Calculations on a surface Hf atom (bonded to 6 O, and to F of the adsorbate; 1.9 Å below the adsorbate-free surface's top heavy atom; one of 2 alike) beside intact adsorbed octafluorocyclobutane on surface-hydroxylated m-HfO2(-111) (2.3 OH_t and 2.3 OH_br per nm²) (0.76 nm⁻² coverage) with r2SCAN+rVV10 yield a distance from Hf to its nearest bonded O neighbour of 1.98 Å, a d_max(Hf–O) of 2.24 Å and a d(Hf–F_ads) of 2.70 Å.